First-principles data

DFT-r2SCAN gives a neutral missing carbon atom (site 5 of 5) in CrTi3ZrC5 in R3m (40-atom cell, from the pure elements) an E_f of -1.11 eV.